Calculated properties

PBEsol predicts that WVC2 (space group #25) has a transverse elastic wave velocity in the polycrystal of 4.296 km s⁻¹ and a Debye temperature from elastic constants of 666.4 K.

PBEsol predicts that BaSr3SbBr5 (space group Imm2) (-2.4% biaxial strain in the (010) plane) (remark: without LO-TO splitting) has a highest optical phonon frequency at Γ of 166 cm^-1.

HSE06 predicts that KNa2TlBrCl3 (space group #6) (biaxial ε∥ = -3%, (001) plane) (remark: without LO-TO splitting) has a highest optical phonon frequency at Γ of 178 cm^-1.

WC gives BaSrMgWO6 (space group F-43m) (at 7.5 GPa) a calculated smallest direct gap of 2.921 eV.